Calculated properties

CsAuF$_6$ (space group R-3m, rhombohedral) by r2SCAN -> volume 18.6 Å³ per atom
UAg2Tl2Se4 (space group C2/m), (010) surface, 4.2 Å film by LDA -> net magnetic moment 0.22 μB per atom
BaCaSb (space group P4/nmm, tetragonal), neutral Sb monovacancy ($\mathrm{V_{Sb}}$), 24-atom supercell, referenced to the pure elements by r2SCAN -> formation energy 3.90 eV
pyrite-type RhO$_2$(110) slab, 6.8 Å slab by HSE06 (remark: doubtful: it includes the strain energy of another functional's geometry) -> surface energy 1.72 J/m²
ordered TiIn$_{0.5}$Al$_{0.5}$ (space group P4/mmm, tetragonal) by r2SCAN+rVV10+SOC -> density of states within about 0.4 eV of the Fermi level 0.744 states/eV per atom
Mg2HfPt3 (space group P-3m1), neutral Mg vacancy (next to 3 Hf, 3 Mg and 8 Pt), 36-atom cell, from the pure elements by PBEsol -> formation energy 2.52 eV
PtAgF6 (space group P-31c), neutral Pt vacancy, 48-atom cell, from the pure elements by PBEsol -> formation energy 6.61 eV
Hf$_2$GaC (space group R3m, rhombohedral), neutral Hf-on-Ga antisite ($\mathrm{Hf_{Ga}}$), 28-atom supercell, referenced to the pure elements by MS1 (remark: doubtful: it includes the strain energy of another functional's geometry) -> formation energy 1.83 eV
MgZnGeO$_4$ (space group Imma, orthorhombic) by LDA (remark: doubtful) -> hole mass (harmonic mean over directions) 1.344 m_e
Zr$_3$Co$_8$In (space group P3m1, trigonal), Pd atom occupying a Co lattice site ($\mathrm{Pd_{Co}}$) (site 2 of 4), substitution level 1/24 by r2SCAN -> substitution energy -0.46 eV
LaRu$_2$Ga$_2$B (space group P4/mmm, tetragonal) by r2SCAN -> lattice constant a 4.197 Å, lattice constant c 5.630 Å
Sc$_2$Pd$_3$Al (space group P-3m1, trigonal) by r2SCAN-L (remark: doubtful: it includes the strain energy of another functional's geometry) -> formation energy -0.87 eV per atom
A15 Nb$_3$Sn (space group Pm-3n, cubic) by HSE06 -> calculated band gap 0.00 eV [experiment: band gap = 0 eV (A15, a metal, no gap)]
Fe3Co8Ga5 (space group R-3m), neutral Ga-on-Fe antisite (site 1 of 2), 48-atom cell, from the pure elements by r2SCAN -> formation energy 0.62 eV
ZrSnS2Se2 (space group C2/m) by r2SCAN+rVV10 -> calculated smallest direct gap 0.878 eV
MnN (space group I4/m), (100) surface, 11.1 Å film by PBEsol+DMFT -> largest lasting moment of a d shell in the paramagnet 2.756 μB, largest instantaneous moment of a d shell 3.167 μB
PtNi$_2$Cu$_5$ (space group Pbam, orthorhombic), Ag atom occupying a Pt lattice site ($\mathrm{Ag_{Pt}}$), substitution level 1/4 by HSE06 -> substitution energy 0.93 eV
Ru$_5$CuAl$_6$ (space group Immm, orthorhombic), neutral interstitial N ($\mathrm{N_{i}}$), 24-atom supercell, referenced to the pure elements by MACE-MPA-0 (machine-learned potential) -> formation energy 1.08 eV
Mn5Si3-type Y$_5$Si$_3$, Ta atom occupying an Y lattice site ($\mathrm{Ta_{Y}}$) (15-fold site), substitution level 1/20 by PET-MAD-S 1.6 (machine-learned potential) -> substitution energy 2.12 eV
Li$_8$Pb$_3$ (space group C2/m, monoclinic) by HSE06 -> density of states within about 0.4 eV of the Fermi level 0.196 states/eV per atom
chalcopyrite ZnSiAs$_2$ (space group I-42d, tetragonal), Ir atom occupying a Si lattice site ($\mathrm{Ir_{Si}}$), substitution level 1/8 by LDA -> calculated gap between filled and empty levels 0.000 eV
ordered In$_{0.25}$Ga$_{0.75}$As (space group Pmm2, orthorhombic), Al atom occupying an In lattice site ($\mathrm{Al_{In}}$), substitution level 1/4 by r2SCAN -> calculated widest gap near the Fermi level 0.775 eV, calculated gap between filled and empty levels 0.775 eV [experiment: In0.25Ga0.75As (alloy, F-43m): band gap = 1.18 eV (film, strained on GaAs, optical measurement)]
Ga2AlSb3 (space group Cm), neutral Sb vacancy (next to 1 Al and 3 Ga), 36-atom cell by PBEsol -> calculated gap between filled and empty levels 0.000 eV
In6Ga2As5Sb3 (space group Pm), Te substituting for Sb (next to 1 Ga and 3 In), 1 in 6 by HSE06 (remark: doubtful: it includes the strain energy of another functional's geometry) -> substitution energy 0.05 eV
CdHg3Zn2S6 (space group P3m1), neutral S-on-Hg antisite (site 3 of 3), 36-atom cell, from the pure elements by r2SCAN+SOC (remark: doubtful: it includes the strain energy of another functional's geometry) -> formation energy 2.37 eV
rutile SnO$_2$ (space group P4$_2$/mnm, tetragonal), P atom occupying an O lattice site ($\mathrm{P_{O}}$), doped with 6.25% phosphorus by DD-r2SCANH -> calculated widest gap near the Fermi level 2.528 eV, calculated gap between filled and empty levels 2.528 eV, net spin moment of the cell 1 μB, largest spin moment on one atom 0.544 μB [experiment: SnO2 (P42/mnm): band gap = 3.5 eV (n-type electrode)]
pyrite-type PbO2 (space group Pa-3), Ge substituting for Pb, 1 in 16 by PBEsol -> substitution energy -1.80 eV
Zr3TaS8 (space group R-3m), sheet, 2 layers by HSE06+D3(BJ) -> density of states within about 0.2 eV of the Fermi level 0.319 states/eV per atom
ordered Mg$_{0.875}$Zn$_{0.125}$ (space group P3m1, trigonal), neutral Mg monovacancy ($\mathrm{V_{Mg}}$) (site 3 of 3), 72-atom supercell by PBEsol -> density of states within about 0.4 eV of the Fermi level 0.369 states/eV per atom
Pt$_2$Ni$_{12}$Si$_7$ (space group P-6, hexagonal), Co atom occupying a Ni lattice site ($\mathrm{Co_{Ni}}$) (site 4 of 4), doped with 8.33% cobalt by HSEsol (remark: doubtful: the cell isn't fully relaxed) -> density of states within about 0.4 eV of the Fermi level 0.235 states/eV per atom, spin polarisation near the Fermi level -5.28 %, net spin moment of the cell 1.527 μB, largest spin moment on one atom 1.771 μB
ordered Sn$_{0.375}$Si$_{0.625}$ (space group P3m1, trigonal), neutral Si monovacancy ($\mathrm{V_{Si}}$) (site 4 of 5), 32-atom supercell by LDA (remark: doubtful) -> density of states within about 0.4 eV of the Fermi level 0.245 states/eV per atom
Zr$_2$TiSnO$_8$ (space group C222, orthorhombic) by MACE-MPA-0 (machine-learned potential) -> formation energy -2.96 eV per atom